We ran r²SCAN on the Ca<sub>4</sub>BaGe<sub>2</sub>N<sub>6</sub>(11-3) surface (space group C2/m) and found that its surface formation energy is 0.89 J m-2.

When the Al<sub>4</sub>Ir<sub>3</sub>Os(100) surface (space group P4/mmm) is calculated with r²SCAN, the surface formation energy is 3.07 J m-2.

We ran r2SCAN+rVV10 on the silver tricyanomethanide(010) surface (space group Ima2) and found that its surface formation energy is 0.16 J m-2.

When the Be<sub>3</sub>Pd<sub>2</sub>Zr(30-31) surface (space group P6/mmm) is calculated with r2SCAN+rVV10, the surface formation energy is 2.28 J m-2.

We ran r2SCAN+rVV10 on the (100) surface of CrO3 (space group Pnma) (no spin) and found that its surface formation energy is 0.18 J m-2.

When the Be<sub>7</sub>SiN<sub>6</sub>(011) surface (space group C222) is calculated with r²SCAN, the surface formation energy is 1.91 J m-2.

When the MoLiOCl<sub>2</sub>F<sub>3</sub>(01-2) surface (space group P-1) is calculated with r2SCAN+rVV10, the surface formation energy is 0.25 J m-2.

We ran r²SCAN on the BaSeF(112) surface (space group C2/m) (remark: perhaps lowered by a distortion) and found that its surface formation energy is 0.26 J m-2.

When the TaTi<sub>2</sub>GaScSbO<sub>12</sub>(010) surface (space group Cm) is calculated with r²SCAN, the surface formation energy is 0.92 J m-2.

We ran r²SCAN on the (0001) surface of MgAl3 (space group P3m1) and found that its surface formation energy is 0.86 J m-2.

When the (10-14) surface of Y2AsTe (space group R-3m) is calculated with r2SCAN+rVV10, the surface formation energy is 0.78 J m-2.

When the PtRh<sub>3</sub>Y<sub>3</sub>LaSbTe<sub>3</sub>(21-31) surface (space group R3m) is calculated with r2SCAN+rVV10 (remark: may be polar), the surface formation energy is 1.25 J m-2.

We ran r²SCAN on the AlMg<sub>2</sub>Y<sub>2</sub>LiB<sub>12</sub>(101) surface (space group Pnma) and found that its surface formation energy is 2.08 J m-2.

We ran r²SCAN on the 24R-silicon carbide(01-12) surface (remark: may be polar) and found that its surface formation energy is 3.80 J m-2. Experiment gives SiC (hexagonal, P63mc) a mean surface energy of 3 J/m².

We ran r²SCAN on the Ru<sub>4</sub>TaZr<sub>2</sub>Er(312) surface (space group P4/mmm) and found that its surface formation energy is 2.26 J m-2.

When the In<sub>11</sub>YN<sub>12</sub>(010) surface (space group Cmc2<sub>1</sub>) is calculated with r2SCAN+rVV10, the surface formation energy is 1.59 J m-2.

We ran r2SCAN+rVV10 on the TaCuAg<sub>2</sub>S<sub>4</sub>(230) surface (space group Pmn2<sub>1</sub>) and found that its surface formation energy is 0.38 J m-2.

We ran r2SCAN+rVV10 on the (211) surface of Na2Sn2S3 (space group I213) and found that its surface formation energy is 0.44 J m-2.

When the C15 Cr<sub>2</sub>Ta(210) surface (ISPIN = 1) is calculated with r2SCAN+rVV10, the surface formation energy is 3.97 J m-2.

We ran r²SCAN on the (100) surface of half-Heusler ZrNiSn (space group F-43m) (no spin) and found that its surface formation energy is 1.97 J m-2.

When the TaLiCs<sub>2</sub>O<sub>4</sub>(011) surface (space group Fddd) is calculated with r²SCAN, the surface formation energy is 0.18 J m-2.

When the (11-26) surface of Na2TiF6 (space group R3) is calculated with r²SCAN, the surface formation energy is 0.33 J m-2.

When the Re<sub>2</sub>TlKO<sub>8</sub>(100) surface (space group P1) (different surface termination) is calculated with r²SCAN, the surface formation energy is 0.16 J m-2.

We ran r2SCAN+rVV10 on the (12-32) surface of RbGeH3 (space group R3m) and found that its surface formation energy is 0.17 J m-2.

We ran r2SCAN+rVV10 on the Bi<sub>2</sub>Pb<sub>3</sub>Te<sub>6</sub>(123) surface (space group Fddd) and found that its surface formation energy is 0.38 J m-2.

We ran r²SCAN on the tantalum monoboride(116) surface (space group I4<sub>1</sub>/amd) and found that its surface formation energy is 3.58 J m-2.

When the Cd<sub>2</sub>Ge<sub>2</sub>As<sub>3</sub>P(201) surface (space group C2) is calculated with r2SCAN+rVV10, the surface formation energy is 0.79 J m-2.

We ran r²SCAN on the scandium digermanide(111) surface (space group Cmcm) and found that its surface formation energy is 0.95 J m-2.

We ran r2SCAN+rVV10 on the Sn<sub>4</sub>AlInNa<sub>2</sub>(10-1) surface (space group Cc) (remark: perhaps lowered by a distortion) and found that its surface formation energy is 0.69 J m-2.

We ran r²SCAN on the (10-12) surface of Mg2IrSn (space group P63/mmc) and found that its surface formation energy is 1.18 J m-2.

We ran r²SCAN on the Co<sub>3</sub>Ge<sub>4</sub>Si<sub>3</sub>(100) surface (space group Im-3m) (ISPIN = 1) and found that its surface formation energy is 1.09 J m-2.

We ran r²SCAN on the Ga<sub>2</sub>MoTa<sub>8</sub>Hf(021) surface (space group Cccm) and found that its surface formation energy is 2.42 J m-2.